* alpha-quartz SiO2 [P3221, No. 154], complex formed by an Al dopant on a Si site and an interstitial H atom, charge +1, spin 1/2, about C1 symmetry, nucleus: O with 2 Si at 1.60 to 1.63 Å, 2.54 Å from the atom with the most spin: DD-PBE0 on HSE06 geometries (remark: HSE06, which gave the structure, may spread the hole too far) ¹⁷O A_iso -15.2 MHz, ¹⁷O axial hyperfine parameter b with A∥ = a + 2b -11.6 MHz, electric quadrupole interaction constant eQV_zz/h of O-17 -5.19 MHz, net spin within the atom's Voronoi cell 0.060 electrons